Computed values

At the r2SCAN+rVV10 level, Na₃SbSc₂Te₆ (C2/m) shows a minimum Sc–Te interatomic distance of 2.95 Å, a minimum Sb–Te interatomic distance of 3.03 Å and a minimum Na–Te interatomic distance of 3.16 Å.
At the r2SCAN+rVV10 level, Na2BaPuBr8 (P2/m) shows a Pu spin moment magnitude (with SOC) of 3.83 Bohr magnetons and a total ms (with SOC) of 3.88 μB per formula unit.